Formula & Functional & Remark & Area-specific resistance [fΩ m²] & Electron reflection coefficient R (mean) [%] & Conductance per area from the Landauer formula [×10¹⁵ S/m²] \\
\hline
Σ5 (001) twist grain boundary in rock-salt TiN & r²SCAN + Landauer transport & this method missed its lab check on pure metals' clean boundaries; may not be converged & 1.22 & 57.8 & 0.4753 \\
the Σ15 (5-12)[11-2] symmetric tilt grain boundary in bcc W & PBEsol + Landauer transport & the same calculation in r2SCAN missed its lab check & 1.27 & 54.5 & 0.4289 \\